CHOH adsorbate on Ir(211) predosed with 1.6 hfac per square nanometre, 1.82 nm² cell, hfac: hexafluoroacetylacetonate by optB88-vdW//rev-vdW-DF2 (remark: the same calculation in rev-vdW-DF2 missed its lab check on clean surfaces) => ΔE_form with CH4, H2O and H2 gases as the energy reference 0.38 eV
O_i defect in amorphous In-Ga-Zn oxide, cation ratio In:Ga:Zn = 3:2:1, at a site where it rests at charge 0 as a peroxide ion, with O bonded to In at 2.28 Å, In at 2.43 Å, In at 2.49 Å, and O bonded to In at 2.14 Å, In at 2.20 Å, In at 2.43 Å, Fermi level at the conduction band minimum, against ½O2 by r2SCAN (remark: a learned potential made the glass; not checked against measurements, and a related check on crystals missed; a single hole may be bound too weakly; one site in one model; a lower form of another sort isn't counted; the holes would rather be in the valence band) => energy of formation for charge state -1 0.10 eV
CH2 adsorbed on Si-terminated PtSi(011) (axes b < a < c) precovered with 3.8 CH3 per nm², 1.58 nm² cell by r2SCAN+rVV10//rev-vdW-DF2 (remark: the same calculation in rev-vdW-DF2 missed its lab check on clean surfaces) => E_form using CH4 gas and H2 gas as references 0.86 eV
adsorbed SiCl2N(CH3)2 on Ni–Si-terminated NiSi(010) (lattice constants ordered b < a < c) by optB88-vdW//rev-vdW-DF2 (remark: the same calculation in rev-vdW-DF2 missed its lab check) => formation energy referenced to gas-phase CH4, NH3, SiH4, HCl and H2 -1.95 eV
cyclo[CCCHCHCHCH] surface species on rhodium (100) by RPBE//rev-vdW-DF2 (remark: the same calculation in rev-vdW-DF2 missed its lab check) => E_form using CH4 gas and H2 gas as references 7.34 eV
an O vacancy near the interface of Al2SiO5 on GaN(0001), 4.8 Å into the amorphous Al2SiO5 from interface 2, the N face, (000-1), of GaN against Al2SiO5, at a site bonded to 3 Al, Fermi level at the VBM of GaN, against O2 molecules by r2SCAN (remark: one site in one model; not converged with the cell's size; not checked against measurements) => formation energy for a defect charge of 0 6.41 eV
RuCp adsorbed on Al/Ru-terminated RuAl(110) by RPBE//rev-vdW-DF2 (remark: the same calculation in rev-vdW-DF2 missed its lab check) => ΔEf (vs. Ru(s), CH4(g), H2(g)) 6.06 eV
O_i near the SiO2/Si-strained Si0.75Ge0.25(001) interface, 0.1 Å into the Si0.75Ge0.25 from interface 1, bonded to 2 Si at charge 0, bonded to 2 Si at charge -2, Fermi level at the VBM of Si0.75Ge0.25, against O2 molecules by r2SCAN (remark: one site in one model; not checked against measurements) => formation energy for a defect charge of 0 -4.08 eV